DFT results

r2SCAN predicts that anti-CdI2-type Ti2O [P-3m1] has an elastic shear modulus of 121 GPa and a Young's modulus of elasticity of 301 GPa. r2SCAN gives SnRh [Pnma] an elastic shear modulus of 48 GPa and a Young's modulus of elasticity of 129 GPa.